Calculated properties

At the DFT-r2SCAN level, a (001) thin film of Co2PtNi2 (t_film ≈ 8 Å, surface ∥ parent {110}_tet, Pd replacing the outermost Co) shows an E_vac − EF of 4.35 eV.

At the DFT-r2SCAN level, the neutral germanium vacancy (VGe) (site 1 of 3) in rhombohedral Sn3Ge3Si8 in R3m (42-atom supercell, referenced to the pure elements) shows a defect formation enthalpy ΔHf of 3.76 eV.

According to DFT-PBEsol, GaPbIO6 in P312 has a frequency of the lowest Γ-point optical mode (negative values denote imaginary frequencies) of 80.33 1/cm.

According to r2SCAN+SOC, the (110) surface of Ru4CuAl5 in P4/m (9.3 Å film) (remark: doubtful: it includes the strain energy of another functional's geometry) has a surface energy σ of 3.15 J m-2.